Formula & Symmetry & Case & Method & Remark & E$_f$ [eV/atom] \\
\hline
Rb$_2$KNF$_6$ & Fm-3m, No. 225 & - & HSE06 hybrid DFT & - & -1.45 \\
CaCuBi & P63/mmc & - & DFT (PBEsol) & - & -0.49 \\
BaBi$_4$O$_6$Br$_2$ & I4/mmm, No. 139 & - & DFT (PBEsol) & doubtful: it includes the strain energy of another functional's geometry & -1.41 \\
MnFe$_5$PtNi & Amm2, No. 38 & - & r2SCAN meta-GGA & doubtful: it includes the strain energy of another functional's geometry & -0.09 \\
AgSbF4 & P4/mmm & - & RPA@r2SCAN & - & -1.83 \\
FeCu9Zn2 & P4/mmm & - & PET-OMat-S (machine-learned potential) & - & 0.01 \\
InAl$_5$SbAs$_5$ & Pmm2, No. 25 & - & r2SCAN+rVV10 & doubtful: it includes the strain energy of another functional's geometry & -0.49 \\
Rb$_2$KCu$_3$Sb$_2$ & R-3m, No. 166 & - & DFT (PBEsol) & - & -0.14 \\
TaNbAsP & Cm, No. 8 & - & r2SCAN meta-GGA & - & -0.88 \\
CuNiSn$_8$ & C222, No. 21 & - & r2SCAN meta-GGA & - & 0.06 \\
Ba4Co2AuZn & P-6m2 & - & SevenNet-0 (machine-learned potential) & - & -0.07 \\
MgLa$_4$Ag$_2$Zn & R-3m, No. 166 & - & r2SCAN+D3(BJ) & - & -0.21 \\
MgCd$_3$ZnS$_3$Se$_2$ & P1, No. 1 & P1 ordered phase, 45% dissimilar pairs & SevenNet-0 (machine-learned potential) & - & -0.79 \\
Mo$_3$Co$_3$Pt$_2$ & Pmm2, No. 25 & - & HSE06 hybrid DFT & doubtful: it includes the strain energy of another functional's geometry & -0.04 \\
Pb$_3$ZrNb$_2$O$_9$ & Cm, No. 8 & - & DFT (PBEsol) & - & -2.25 \\
Zr$_3$Ti$_3$Ta$_2$N$_2$ & Fmmm, No. 69 & - & r2SCAN meta-GGA & - & -0.75 \\
Hf$_6$NiGa$_2$ & P-62m, No. 189 & - & r2SCAN meta-GGA & - & -0.43 \\
Sc$_2$MnFeIr$_2$Al$_2$ & P-4m2, No. 115 & - & DFT (PBEsol) & - & -0.60 \\
Al$_2$B$_3$As$_3$Sb$_2$ & Imm2, No. 44 & - & r2SCAN meta-GGA & - & 0.11 \\
SrGeS$_2$ & P4/mmm, No. 123 & - & DFT (PBEsol) & - & -1.14 \\
GaAl4As5 & I-4m2 & - & vdW-DF-C09 & doubtful: it includes the strain energy of another functional's geometry & -0.45 \\
Mg$_2$NiAu$_3$Zn$_{10}$ & Cm, No. 8 & - & DFT (PBEsol) & - & -0.18 \\
PtCd$_2$Ag$_2$ & Cm, No. 8 & - & HSE06 hybrid DFT & - & -0.20 \\
NaLiTa$_2$O$_6$ & R3, No. 146 & R3 ordered phase, 23% dissimilar pairs & r2SCAN+D3(BJ) & - & -2.71 \\